Q: What does r2SCAN+rVV10 give for 1L PtS₂/Ru(101̄0) (remark: the sheet didn't stay whole)?
A: The unrelaxed work of separation is 4.182 J/m², the spacing is 1.67 Å, the work function of the contact is 4.841 eV and the change of vacuum level on adding the sheet is 0.756 eV.